crystal  space group  case  observed  theory  remark  result
rock-salt BaS  -  -  band gap 3.78 eV (rock salt, indirect)  PBE+D3(BJ)  -  calculated band gap 2.1 eV
monoclinic HfGeZrTiO₈  C2  neutral Cu interstitial, 24-atom host supercell  -  r2SCAN  -  net spin moment of the cell 1 μB; largest spin moment on one atom 0.791 μB
WC-type NbN  P-6m2  neutral N interstitial, 36-atom cell, Nb-rich  -  PET-OMAD-S (machine-learned potential)  -  defect formation energy 6.3 eV
monoclinic GaAlB₂N₄  Cm  -  -  PBE  -  mean electron mass 0.70 electron masses
(101̄0) rhombohedral Mg₅Ge surface  R32  film thickness 7.8 Å  -  SevenNet-l3i5 (machine-learned potential)  -  surface energy 0.4 J/m²
SnSi3  P3m1  -  -  HSEsol  -  calculated smallest direct gap 0.667 eV
orthorhombic AgNO₂  Imm2  neutral O monovacancy, 32-atom host supercell  -  r²SCAN+D3(BJ)  -  mean outward shift of the defect site's first shell of neighbours -0.366 Å; largest shift of a host atom 0.626 Å
monoclinic ordered Hg₀.₃₇₅Zn₀.₆₂₅Se  Pm  -  -  PBE  -  lattice constant a 7.268 Å; lattice constant b 4.182 Å; lattice constant c 13.98 Å; β of the conventional cell 99.87 °
monoclinic NbWS₂Se₂  Pm  -  -  PBE+D3(BJ)  -  energy of formation -0.9 eV per atom
orthorhombic Ba₂ScTaO₆  Amm2  Cl-on-O substitution (next to 2 Ta), sublattice concentration 1/18  -  PBE  doubtful  net spin moment of the cell 0.112 μB; largest spin moment on one atom 0.028 μB
(112̄0) hexagonal MoN surface  P6₃/mmc  film thickness 5.7 Å  -  SevenNet-l3i5 (machine-learned potential)  -  surface energy 2.0 J/m²
rhombohedral ordered AlTe₀.₅Se₀.₅  R3m  neutral Se monovacancy, 28-atom cell, chemical potentials of the pure elements  -  PET-OMAD-S+D3(BJ) (machine-learned potential)  -  defect formation energy 3.6 eV